{"compound": "Sb3O2F5", "space_group": "P2/c, No. 13", "method": "r²SCAN+rVV10", "formation energy from the elements [eV atom⁻¹]": -2.2}
{"compound": "RuAgTeO6", "space_group": "P-31c, No. 163", "method": "r2SCAN meta-GGA", "formation energy from the elements [eV atom⁻¹]": -0.9}
{"compound": "BiTlS2", "space_group": "R-3m, No. 166", "method": "r²SCAN+rVV10", "formation energy from the elements [eV atom⁻¹]": -0.5}
{"compound": "SnAg2F6", "space_group": "P4_2/mnm, No. 136", "method": "r2SCAN meta-GGA", "formation energy from the elements [eV atom⁻¹]": -2.1}
{"compound": "Nb5SrO8", "space_group": "P4/m, No. 83", "method": "r2SCAN meta-GGA", "formation energy from the elements [eV atom⁻¹]": -2.7}
{"compound": "Mo2Cs3O6F3", "space_group": "P6_3/mmc, No. 194", "method": "r2SCAN meta-GGA", "formation energy from the elements [eV atom⁻¹]": -2.5}
{"compound": "AlSiTe", "space_group": "R-3m", "method": "r²SCAN+rVV10", "formation energy from the elements [eV atom⁻¹]": -0.3}
{"compound": "MoZrO4", "space_group": "I4_1/amd, No. 141", "method": "r²SCAN+U", "formation energy from the elements [eV atom⁻¹]": -2.9}
{"compound": "Sc5Cl8", "space_group": "C2/m, No. 12", "method": "r²SCAN+rVV10", "formation energy from the elements [eV atom⁻¹]": -2.1}
{"compound": "Be4CdTe5", "space_group": "I-4m2, No. 119", "method": "r²SCAN+rVV10", "formation energy from the elements [eV atom⁻¹]": -0.4}
{"compound": "SrAlO4B", "space_group": "Pccn, No. 56", "method": "r2SCAN meta-GGA", "formation energy from the elements [eV atom⁻¹]": -3.1}
{"compound": "CuSr2O2Br2", "space_group": "I4/mmm, No. 139", "method": "r²SCAN+rVV10", "formation energy from the elements [eV atom⁻¹]": -2.2}
{"compound": "defect chalcopyrite Ga2CdTe4", "method": "r²SCAN+rVV10", "formation energy from the elements [eV atom⁻¹]": -0.4}
{"compound": "InI", "space_group": "Cmcm", "method": "r²SCAN+rVV10", "formation energy from the elements [eV atom⁻¹]": -0.5, "measured": "formation enthalpy -116.4 kJ/mol (298 K)"}
{"compound": "Li8GeO6", "space_group": "P63cm", "method": "r2SCAN meta-GGA", "formation energy from the elements [eV atom⁻¹]": -2.1}
{"compound": "Ru3Sr6O14", "space_group": "P3, No. 143", "method": "r2SCAN meta-GGA", "formation energy from the elements [eV atom⁻¹]": -2.2}